Simulation summary

Compound & Space group & Case & experimental value & Method & Remark & Result \\
\hline
In2Ga5As7 & P1 & neutral As-on-Ga antisite (site 3 of 5), 28-atom cell & - & DFT-LDA & - & maximum spin magnetic moment on a single atom 0.000 Bohr magnetons \\
rhombohedral sodium niobate & R3c, no. 161 & - & NaNbO3 (orthorhombic perovskite, Pbcm): band gap = 3.45 eV & DFT (PBEsol) & - & computed bandgap energy 2.73 eV \\
alpha-cristobalite SiO2 & P41212 & neutral F interstitial, 24-atom cell & - & DFT-LDA & - & total magnetic moment per cell 1 Bohr magnetons; maximum spin magnetic moment on a single atom 0.215 Bohr magnetons \\
ordered Ba0.5Sr0.5Ga2Te4 & C2, no. 5 & - & - & GLLB-SC & - & computed largest Eg near the Fermi energy 0.529 eV; computed E_LUMO − E_HOMO 0.529 eV \\
LuCuNI & P3m1 & (11-20) surface, 5.6 Å film & - & PET-OMAD-S (machine-learned potential) & - & surface energy per unit area 0.77 J/m^2 \\
C2CrTi & R-3m, no. 166 & neutral point defect V(Ti), 28-atom cell, from the pure elements & - & PET-OMat-S (machine-learned potential) & - & formation energy 5.11 eV \\
rutile GeO2 & P42/mnm & P substituting for O, 1 in 16 & - & DFT (PBEsol) & - & substitutional energy 6.96 eV \\
ilmenite-type lithium tantalate & R-3, no. 148 & (0001)-oriented surface, 4.8 Å film & - & DFT (PBEsol) & doubtful: it includes the strain energy of another functional's geometry & surface energy per unit area 0.35 J/m^2 \\